{"compound": "HfAl3C3", "space_group": "P6_3/mmc", "method": "r2SCAN, from the optical spectrum", "plasma energy of the free electrons [eV]": 4.48}
{"compound": "Mg6Zn2NiO9", "space_group": "P-3m1", "method": "r2SCAN", "magnetic moment [μB/atom]": 0.00}
{"compound": "Mg2As2Te2S3", "space_group": "P-3m1", "method": "r2SCAN+rVV10", "bulk modulus [GPa]": 44}
{"compound": "ZnNi2O4", "space_group": "I4_1/a", "method": "r2SCAN+U", "density [g/cm³]": 5.95, "energy above competing phases [meV/atom]": -20}
{"compound": "BeWO4", "space_group": "F-43m", "method": "HSE06", "theoretical least direct gap [eV]": 6.62, "theoretical band gap with spin-orbit coupling [eV]": 6.27}
{"compound": "NiPt3Si4", "space_group": "P2_1/m", "method": "r2SCAN, from the optical spectrum", "plasma energy of the free electrons [eV]": 4.41}
{"compound": "Ca4Ta2O9", "space_group": "P-3c1", "method": "r2SCAN", "lattice thermal conductivity along a at 300 K by the Boltzmann equation in r2SCAN [W/(m K)]": 4.74, "lattice thermal conductivity along b at 300 K by the Boltzmann equation in r2SCAN [W/(m K)]": 4.74, "lattice thermal conductivity along c at 300 K by the Boltzmann equation in r2SCAN [W/(m K)]": 5.08, "free path beyond which half of the heat is carried at 300 K by the Boltzmann equation in r2SCAN [nm]": 44.0, "mean lattice thermal conductivity with one isotope of each element at 300 K by the Boltzmann equation in r2SCAN [W/(m K)]": 4.90, "share of the heat-carrying phonons' scattering that is by four-phonon collisions at 300 K by the Boltzmann equation in r2SCAN [%]": 3.8}
{"compound": "WAl3", "space_group": "P6_3/mmc", "method": "r2SCAN, harmonic", "lowest optical phonon at Γ (negative if imaginary) by r2SCAN [cm⁻¹]": -155, "highest phonon at Γ without the LO shift by r2SCAN [cm⁻¹]": 388, "lowest phonon among the waves that double the cell (negative if imaginary) by r2SCAN [cm⁻¹]": -81, "most imaginary phonon (negative, or 0 if there is none) by r2SCAN [cm⁻¹]": -155, "top of the phonon spectrum by r2SCAN [cm⁻¹]": 388}
{"compound": "NaAlSbAs3", "space_group": "Pnma", "system": "temperature: 600, bands: hse06, carriers: electrons, doping: 19", "method": "r2SCAN's bands fitted to HSE06's (with spin-orbit coupling)", "band gap of the bands used, in HSE06 with spin-orbit coupling [eV]": 0.57}
{"compound": "LiSr2AlSi2", "space_group": "Ibam", "method": "PBEsol", "density [g/cm³]": 3.17, "energy above competing phases [meV/atom]": -38, "states at Fermi level [per eV per atom]": 0.12}
{"compound": "Na2PdH6", "space_group": "Fm-3m", "method": "r2SCAN+rVV10", "volume [Å³/atom]": 10.4}
{"compound": "Sr2Pd", "space_group": "Pnma", "system": "(001) surface", "method": "r2SCAN", "surface energy [J/m2]": 0.38}
{"compound": "LuBi3O6", "space_group": "P2/c", "method": "HSE06", "theoretical band gap [eV]": 2.11}
{"compound": "BaTi2VCo3Sb4", "space_group": "R3m", "method": "r2SCAN", "formation energy [eV/atom]": -0.57}
{"compound": "ordered Hg0.75Cd0.25O", "space_group": "I-42m", "method": "r2SCAN", "density [g/cm³]": 9.25, "energy above competing phases [meV/atom]": 154, "states at Fermi level [per eV per atom]": 0.04}
{"compound": "BaSnGeSbAs", "space_group": "R3m", "method": "HSE06", "magnetic moment [μB/atom]": 0.00}